When the (21-31) surface of RuCo$_{3}$Y$_{2}$ [No. 166] is calculated with DFT-r2SCAN, the work function φ is 3.2 eV.

We ran DFT-r2SCAN on Ni$_{9}$FeLa$_{2}$ [No. 71] and found that its net magnetic moment μ is 0.5 μ_B/atom.

We ran DFT-r2SCAN on NiTcSi$_{2}$ [No. 72] and found that its heat of formation is -0.5 eV atom⁻¹.

When the (101) surface of GaInMgSe$_{4}$ [No. 82] is calculated with r²SCAN+rVV10 (remark: may be polar), the γ$_{surf}$ is 0.6 J/m2.